Calculated properties

crystal, space group, theory, theoretical energy band gap [eV]
Li3AcI6, C2, r2SCAN+rVV10, 3.89
Ba4Fe3TiO12, Cm, r2SCANh, 1.50